Calculated properties

Compound & Space group & System & Theory & Ground-state partial charge on fluorine from Bader analysis [e] \\
\hline
wurtzite BeO & P6_3mc, No. 186 & F dopant on an O site complexed with a B dopant on a Be site, charge 0, atom: F with 3 Be at 1.66 to 1.72 Å, part of the defect & r2SCAN & -0.93 \\
HfSiO4 & I41/amd & F on O's site next to P on Si's site, charge 0, atom: F with 2 Hf at 2.06 to 2.20 Å and 2 O at 2.38 to 2.46 Å, part of the defect & r2SCAN & -0.75 \\